We ran PBEsol on HSE06 geometries on the In-Mn pair (In_{Ga}–Mn_{Ga}) in GaN (charge 0, spin 2, about Cs symmetry, nucleus: Ga with 4 N at 1.92 to 1.96 Å, 3.22 Å from the atom with the most spin, mean of 2 alike) and found that its ⁶⁹Ga quadrupolar coupling constant CQ is 2.90 MHz and its spin density integrated over the atom's Voronoi cell is 0.016 electrons.